Computed values

tetragonal PtNi$_4$Al$_5$ (P4/m) ((001) in-plane biaxial strain of -3%, no out-of-plane cell relaxation) was studied in SevenNet-l3i5 (machine-learned potential), where its strain-induced change in total energy equals 24.94 meV/atom and its average in-plane stress (σ$_{xx}$ + σ$_{yy}$)/2 (tensile > 0) equals -11.32 GPa.
Within MACE-MPA-0 (machine-learned potential), cubic HfSiO$_4$ (F-43m) (-1.2% uniaxial deformation along [110]) is found to have a strain-induced change in total energy of 0.627 meV/atom and a stress along the uniaxial loading direction (positive for tension) of -0.705 GPa.